Computed values

HfS8V2Zr in No. 12, atomically thin sheet, layer number N = 1 | rVV10 | electronic DOS in a window of about ±0.2 eV centered on the Fermi energy 0.505 states/eV per atom | spin polarisation in the vicinity of the Fermi level 95.48 % | largest atomic spin magnetic moment 1.033 μ_B
BaPt2Zn2 in No. 139 | r2SCAN+SOC | electronic DOS in a window of about ±0.2 eV centered on the Fermi energy 0.375 states/eV per atom